Calculated properties

Calculations on orthorhombic Rb<sub>2</sub>LiVO<sub>4</sub> (010) (#36) with r²SCAN yield an ionization energy of 4.37 eV.
Calculations on triclinic In₁₅TcSe₁₆S₈ (P1, no. 1) with r²SCAN+rVV10 yield an energy of formation of -0.56 eV/atom.
With r²SCAN+U, we obtain for monoclinic Cu<sub>32</sub>Cd<sub>15</sub>PtO<sub>64</sub> (#5) a volume of 10.6 Å³/atom.
Calculations on cubic BST50 (#225) with r²SCAN yield a net moment of 0.00 μB/atom.
With r²SCAN, we obtain for orthorhombic Ca<sub>3</sub>MgTe<sub>4</sub> (#65) a net moment of 0.00 μB/atom.
With r²SCAN+U with 4 eV on Fe, we obtain for spinel iron orthogermanate (face: (0 0 1), u: Fe 4) an overpotential of oxygen evolution of 1.26 V, a free energy of the step from OH to O of 2.49 eV and a free energy of adsorbed OH of 0.61 eV.
With r²SCAN+U, we obtain for tetragonal SrCuF<sub>4</sub> (#140) a density of 4.45 g/cm³ and an energy above competing phases of -9 meV/atom.
With HSE06, we obtain for monoclinic AuTaO<sub>3</sub> (#12) a calculated least direct gap of 2.57 eV and a calculated band gap with spin-orbit coupling of 2.42 eV.